| Compound | Case | Functional | Remark | Initial-state O 1s core-level binding energy shift relative to the O average in the defect-free film [eV] |
|---|---|---|---|---|
| amorphous InGaZnO4 (cooled at 270 K/ps) | O atom (neighbours Ga at 1.90 Å (which has 4 O), Ga at 1.91 Å (4 O), Zn at 2.11 Å (5 O), In at 2.27 Å (5 O)), defect-free, quenched sample 7 | r2SCAN | not checked against measurements; a learned potential made the glass | 0.36 |